MgCdSe2 (P-4m2) was studied in SOGGA, where its energy of formation equals -0.8 eV per atom.
Within DFT-r2SCAN, nickel tin phosphide (NiSnP) (F-43m) is found to have an energy of formation of 0.0 eV per atom.
In<sub>4</sub>NP<sub>3</sub> (R3m) was studied in DFT-r2SCAN, where its energy of formation equals -0.2 eV per atom.
barium calcium scandium antimonide (Ba<sub>2</sub>CaScSb<sub>2</sub>) (P-4m2) was studied in DFT-PBEsol, where its energy of formation equals -0.8 eV per atom.
Within MS0, bismuth selenochloride (P3m1) (remark: doubtful: it includes the strain energy of another functional's geometry) is found to have an energy of formation of -0.6 eV per atom.
PbGe<sub>4</sub>SSe<sub>4</sub> (R3m) was studied in DFT (LDA) (remark: doubtful: it includes the strain energy of another functional's geometry), where its energy of formation equals -0.3 eV per atom.
SrInClBr<sub>2</sub> (P2<sub>1</sub>/m) was studied in rSCAN (remark: doubtful: it includes the strain energy of another functional's geometry), where its energy of formation equals -1.9 eV per atom.
Pb<sub>2</sub>Mg<sub>2</sub>S<sub>3</sub>Se (R-3m) was studied in DFT-PBEsol, where its energy of formation equals -0.9 eV per atom.
magnesium cadmium oxide (MgCd<sub>7</sub>O<sub>8</sub>) (P3m1) was studied in DFT-r2SCAN, where its energy of formation equals -1.4 eV per atom.
Within DFT-PBEsol, AgAuAl2O4 (P-6m2) (1 + 1 superlattice) is found to have an energy of formation of -2.0 eV per atom.
Nb3Si5As (C2) was studied in DFT-PBEsol, where its energy of formation equals -0.6 eV per atom.
Within DFT-r2SCAN, Y2Ag2SeS3 (Cm) is found to have an energy of formation of -1.5 eV per atom.